Simulation summary

According to r²SCAN, WRuIr2 (Ama2) has a DOS at EF of 0.39 per eV per atom. At the r²SCAN level, CaYZn10 (Pmmm) shows a DOS at EF of 0.30 per eV per atom. According to r²SCAN, LaYS2 (P4/mmm) has a DOS at EF of 0.54 per eV per atom. According to r²SCAN, Au3Al (Pmmn) has a DOS at EF of 0.28 per eV per atom. At the r²SCAN level, La2Ni4Ge3As (P4mm) shows a DOS at EF of 0.65 per eV per atom. According to r²SCAN, Ba4TiIr3O12 (R-3m) has a DOS at EF of 0.33 per eV per atom. According to r²SCAN, YPtAu (I4mm) has a DOS at EF of 0.40 per eV per atom. According to r²SCAN, Ca3Pt2Ge2 (Pbcm) has a DOS at EF of 0.36 per eV per atom. At the r²SCAN level, Nb8Ge (Fmmm) shows a DOS at EF of 0.83 per eV per atom. At the r²SCAN level, eta-carbide-type Ti4Ir2O shows a DOS at EF of 0.86 per eV per atom. At the r²SCAN level, Na2Cu2MnS4 (C2/m) shows a DOS at EF of 0.44 per eV per atom. At the r²SCAN level, Nb2Si (P-62m) shows a DOS at EF of 0.98 per eV per atom. According to r²SCAN, La2CuZn4Si3 (P-4m2) has a DOS at EF of 0.20 per eV per atom. According to r²SCAN, Mg2PdGa3 (Pmm2) has a DOS at EF of 0.30 per eV per atom. According to r²SCAN, MgPt2Zn3 (P6/mmm) has a DOS at EF of 0.33 per eV per atom. According to r²SCAN, PdAg2Zn6 (P-62m) has a DOS at EF of 0.34 per eV per atom. At the r²SCAN level, CaLaS2 (P4/mmm) shows a DOS at EF of 0.31 per eV per atom. At the r²SCAN level, MgIr2Ge2 (P4/nmm) shows a DOS at EF of 0.31 per eV per atom. According to r²SCAN, YAg7Zn5 (Imm2) has a DOS at EF of 0.37 per eV per atom. At the r²SCAN level, SrTaGe3 (P6_3/mmc) shows a DOS at EF of 0.24 per eV per atom. According to r²SCAN, niobium diantimonide (NbSb2) (I4/mcm) has a DOS at EF of 0.63 per eV per atom. At the r²SCAN level, Y6Au2Se (P2_1/c) shows a DOS at EF of 0.76 per eV per atom. At the r²SCAN level, NiCu3 (Pm-3m) shows a DOS at EF of 0.47 per eV per atom. At the r²SCAN level, TiCuAuIn (F-43m) shows a DOS at EF of 0.42 per eV per atom.